- cryolite-type trisodium yttrium hexafluoride: r2SCAN+rVV10 calculated density 3.28 g/cm^3, formation energy with respect to competing phases 77 meV per atom, cohesive energy E$_c$ 4.86 eV per atom
- Ag2HgSiSe4 in I-42m: DFT-r2SCAN calculated density 6.10 g/cm^3, formation energy with respect to competing phases 15 meV per atom, cohesive energy E$_c$ 2.94 eV per atom
- AlTa$_2$C MAX phase: DFT-r2SCAN calculated density 11.67 g/cm^3, formation energy with respect to competing phases 5 meV per atom, cohesive energy E$_c$ 7.37 eV per atom, electronic density of states at the Fermi level N(E$_F$) 0.31 per eV per atom; vs measured: density 11.46 g/cm³
- UPtGa in P-62m: DFT-r2SCAN calculated density 13.97 g/cm^3, formation energy with respect to competing phases -83 meV per atom, cohesive energy E$_c$ 5.51 eV per atom, electronic density of states at the Fermi level N(E$_F$) 0.60 per eV per atom
- Ga$_4$ZrC$_4$ in P-3m1: DFT-r2SCAN calculated density 6.20 g/cm^3, formation energy with respect to competing phases 362 meV per atom, cohesive energy E$_c$ 5.15 eV per atom, electronic density of states at the Fermi level N(E$_F$) 0.11 per eV per atom
- hafnium tritelluride (HfTe$_3$) in P2$_1$/m: r2SCAN+rVV10 calculated density 8.00 g/cm^3, formation energy with respect to competing phases 13 meV per atom, cohesive energy E$_c$ 4.28 eV per atom, electronic density of states at the Fermi level N(E$_F$) 0.30 per eV per atom
- InPdEr in P-62m: DFT-r2SCAN calculated density 10.16 g/cm^3, formation energy with respect to competing phases -33 meV per atom, electronic density of states at the Fermi level N(E$_F$) 0.71 per eV per atom
- In5As3Se3 in Pmm2: r2SCAN+rVV10 calculated density 5.39 g/cm^3, formation energy with respect to competing phases 15 meV per atom, cohesive energy E$_c$ 3.26 eV per atom
- CoV$_3$ in Fm-3m: DFT-r2SCAN calculated density 7.09 g/cm^3, formation energy with respect to competing phases 93 meV per atom, cohesive energy E$_c$ 4.75 eV per atom, electronic density of states at the Fermi level N(E$_F$) 0.73 per eV per atom
- IrIn$_{24}$Si$_{23}$O$_{72}$ in C2: DFT-r2SCAN calculated density 4.88 g/cm^3, formation energy with respect to competing phases 125 meV per atom, cohesive energy E$_c$ 5.45 eV per atom
- InPdTh in P-62m: DFT-r2SCAN calculated density 10.76 g/cm^3, formation energy with respect to competing phases -53 meV per atom, cohesive energy E$_c$ 4.96 eV per atom, electronic density of states at the Fermi level N(E$_F$) 0.48 per eV per atom
- FeVSi in P-62m: DFT-r2SCAN calculated density 6.10 g/cm^3, formation energy with respect to competing phases 16 meV per atom, cohesive energy E$_c$ 5.09 eV per atom, electronic density of states at the Fermi level N(E$_F$) 0.66 per eV per atom